crystal & system & method & remark & adsorption energy (negative if bound) [eV] \\
\hline
butanal adsorbed on α-cristobalite SiO2(101) with 2.4 OSiMe3 and 2.4 OH per nm² & coverage 0.61 per nm², intact & RPBE-D3//r2SCAN+rVV10 & not checked against measurements; distant slab atoms move, so it may depend on the cell's size; one of several forms of this termination; at best metastable, as a reacted form is lower in r2SCAN+rVV10 & -0.64 \\